Computed values

Within transition-state theory on optB88-vdW//r²SCAN+rVV10, the reaction O-H* + SiH3Me → O-SiH2Me* + H2 (SiH3Me = methylsilane) on a-SiO2 slab with 4.1 surface OH per nm² (1.45 nm² supercell, gas pressure 10 Pa) (remark: r2SCAN+rVV10 missed its lab check on sticking probabilities; one patch of a glass that a learned potential made; the slab has a lower form) is found to have an Arrhenius activation energy of the reaction from the adsorbed state at 250 °C of 1.39 eV, a log10 of the forward rate constant from the adsorbed state (s⁻¹) at 250 °C of -2.6, a base-10 logarithm of the reverse rate coefficient in s⁻¹ at 250 °C of -12.4 and a log10 of the reactive uptake coefficient at 250 °C of -12.4.